Simulation summary

Formula; Space group; Functional; ΔEf [eV per atom]
LiAcBi; P4/nmm; r2SCAN+rVV10; -0.88